Simulation summary

## a-InGaZnO4 at a low density of 4.75 g/cm³, O atom (bonded to 1 In and 3 Zn at 1.93 to 2.19 Å), quenched sample no. 3, free of defects
HSE06 on r2SCAN geometries results
remark: such values missed their lab check; a learned potential made the glass
quadrupole coupling C_Q of ¹⁷O: -2.85 MHz